We ran r²SCAN+rVV10 on one H2O molecule in MgAl2O4 glass (at one cell's lowest site, centred 1.96 Å from the nearest atom of the undisturbed glass, closest contact H to O 1.49 Å) (remark: not checked against measurements; a learned potential made the glass; for the intact gas, which may also react with the glass) and found that its solution energy (relative to the free gas, negative if bound) is -0.52 eV and its ZPE term in the dissolution energy is 0.13 eV.
We ran r²SCAN on Pd_i in amorphous Ru50Zr50 (relaxed from the largest voids, mean over sites) (remark: not checked against measurements; a learned potential made the glass) and found that its formation energy in the Pd-rich limit (bulk Pd reference) is -0.62 eV and its dissolution energy at the saddle point of the lowest-barrier hop, relative to bulk Pd is 0.48 eV.
We ran r²SCAN on a Cd interstitial defect (Cd_i) in cubic nickel disilicide (Fm-3m, No. 225) (remark: not checked against measurements; it pushes an atom of Si off its site) and found that its Cd defect formation energy (reference: elemental bulk Cd) is 5.13 eV.
We ran RPBE on r²SCAN geometries on Os replacing Al (Os_Al) in cubic purple plague (Fm-3m, No. 225) (rich limits set by the pure elements or spontaneous vacancies, ignoring other compounds) (remark: not checked against measurements) and found that its Os impurity formation energy in the Au-rich limit, referenced to bulk Os is 2.25 eV and its Os impurity formation energy in the Al-rich limit, referenced to bulk Os is 2.88 eV.
When interstitial Au in NbN (P-6m2) is calculated with PBEsol on r²SCAN geometries (remark: not checked against measurements; it pushes an atom of N off its site), the Au defect formation energy (reference: elemental bulk Au) is 13.04 eV.
When Mg replacing Si (Mg_Si) in orthorhombic titanium monosilicide (Pnma, No. 62) is calculated with optB86b-vdW on r²SCAN geometries (remark: not checked against measurements), the heat of solution of magnesium (references: bulk Mg and bulk Si) is 2.62 eV.
When Sn replacing B (Sn_B) in hexagonal zirconium diboride (P6/mmm, No. 191) is calculated with PBEsol on r²SCAN geometries (remark: not checked against measurements; may not be converged with the cell's size), the heat of solution of tin (references: bulk Sn and bulk B) is 6.80 eV.
When an Au interstitial defect (Au_i) in tetragonal Ta4N3 (I4/mmm, No. 139) (vacancy-ordered rock-salt structure) is calculated with PBEsol on r²SCAN geometries (remark: not checked against measurements), the Au defect formation energy (reference: elemental bulk Au) is 5.86 eV.
When an extra Sb atom in amorphous Ta75Si25 (relaxed from the largest voids, mean over sites) is calculated with PBEsol on r²SCAN geometries (remark: not checked against measurements; a learned potential made the glass), the formation energy in the Sb-rich limit (bulk Sb reference) is 1.79 eV.
When Mn replacing Si (Mn_Si) in tetragonal molybdenum disilicide (I4/mmm, No. 139) (rich limits set by the pure elements or spontaneous vacancies, ignoring other compounds) is calculated with RPBE on r²SCAN geometries (remark: not checked against measurements; may not be converged with the cell's size), the Mn impurity formation energy in the Mo-rich limit, referenced to bulk Mn is 0.82 eV and the Mn impurity formation energy in the Si-rich limit, referenced to bulk Mn is 1.51 eV.
We ran RPBE on rescaled r²SCAN geometries on S at a vacancy trap on the N sublattice of orthorhombic molybdenum mononitride (Pnma, No. 62) (S next to 6 Mo and 6 N, including the vacancy's formation, S taken from H2S with release of H2, removed N referred to the pure element) (remark: not checked against measurements; the defect's cell may have distorted, which slightly raises its energy) and found that its solution energy without ZPE correction is 2.02 eV and its zero-point-corrected dissolution energy (zero-point term from r²SCAN) is 1.97 eV.
We ran PBEsol on r²SCAN geometries on Be replacing Ta (Be_Ta) in trigonal tantalum hemicarbide (P-3m1, No. 164) (remark: not checked against measurements) and found that its heat of solution of beryllium (references: bulk Be and bulk Ta) is 3.39 eV.
We ran r²SCAN on Ti_i in amorphous Si3N4 (charge +4, Fermi level at mid-gap, mean over cells' lowest sites) (remark: not checked against measurements; a learned potential made the glass; the guest binds to a flaw of the glass in some cells) and found that its formation energy in the Ti-rich limit (bulk Ti reference) is 3.17 eV and its E_sol (ref. free Ti atom) is -1.47 eV.
When one additional La atom in normal-density a-SiO2 (bond-switching model) (charge +1, Fermi level at mid-gap, mean over cells' lowest sites) is calculated with HSE06 on r²SCAN geometries (remark: not checked against measurements; the glass is a bond-switching model), the E_sol (ref. free La atom) is -5.46 eV.
We ran optB86b-vdW on r²SCAN geometries on Be replacing Os (Be_Os) in cubic OsAl (Pm-3m, No. 221) (rich limits set by the pure elements or spontaneous vacancies, ignoring other compounds) (remark: not checked against measurements) and found that its Be impurity formation energy in the Os-rich limit, referenced to bulk Be is 0.75 eV and its Be impurity formation energy in the Al-rich limit, referenced to bulk Be is 0.02 eV.
When Os on Al's site in IrAl (Pm-3m) is calculated with RPBE on r²SCAN geometries (remark: not checked against measurements), the heat of solution of osmium (references: bulk Os and bulk Al) is 4.53 eV.
When Br trapped at a vacancy in Cu (Fm-3m) (Br next to 12 Cu, including the vacancy's formation, Br taken from Br2 gas) is calculated with r²SCAN (remark: not checked against measurements), the solution energy without ZPE correction is 2.20 eV and the zero-point-corrected energy of solution ΔE_sol is 2.21 eV.
We ran r²SCAN on Sn_i in amorphous HfO2 (charge +1, Fermi level at mid-gap, mean over cells' lowest sites) (remark: not checked against measurements; a learned potential made the glass; an electronic state is unsure; the glass settled further in some cells) and found that its formation energy in the Sn-rich limit (bulk Sn reference) is 1.57 eV and its E_sol (ref. free Sn atom) is -1.56 eV.
We ran optB86b-vdW on r²SCAN geometries on Hf replacing Si (Hf_Si) in cubic trimolybdenum silicide (Pm-3n, No. 223) (rich limits set by the pure elements or spontaneous vacancies, ignoring other compounds) (remark: not checked against measurements) and found that its Hf impurity formation energy in the Mo-rich limit, referenced to bulk Hf is 0.84 eV and its Hf impurity formation energy in the Si-rich limit, referenced to bulk Hf is 2.06 eV.
We ran HSE06 on r²SCAN geometries on an extra Ti atom in amorphous SiO2 (charge 0, mean over cells' lowest sites) (remark: not checked against measurements; a learned potential made the glass) and found that its E_sol (ref. free Ti atom) is -2.95 eV.
We ran r²SCAN+rVV10 on rescaled r²SCAN geometries on O at a vacancy trap on the C sublattice of cubic niobium monocarbide (Fm-3m, No. 225) (O next to 6 Nb, including the vacancy's formation, O taken from O2 gas, removed C referred to the pure element) (remark: not checked against measurements; the defect's cell may have distorted, which slightly raises its energy) and found that its solution energy without ZPE correction is -3.11 eV and its zero-point-corrected dissolution energy (zero-point term from r²SCAN) is -3.10 eV.
When Zn_i in amorphous TiSi (relaxed from the largest voids, mean over sites) is calculated with r²SCAN (remark: not checked against measurements; a learned potential made the glass), the formation energy in the Zn-rich limit (bulk Zn reference) is 0.55 eV.
We ran r²SCAN on Fe replacing Ta (Fe_Ta) in hexagonal tantalum nitride (P-6m2, No. 187) (remark: not checked against measurements) and found that its heat of solution of iron (references: bulk Fe and bulk Ta) is 2.74 eV.
When Be replacing B (Be_B) in hexagonal titanium diboride (P6/mmm, No. 191) (rich limits set by the pure elements or spontaneous vacancies, ignoring other compounds) is calculated with optB86b-vdW on r²SCAN geometries (remark: not checked against measurements; may not be converged with the cell's size), the Be impurity formation energy in the Ti-rich limit, referenced to bulk Be is -0.33 eV and the Be impurity formation energy in the B-rich limit, referenced to bulk Be is 1.32 eV.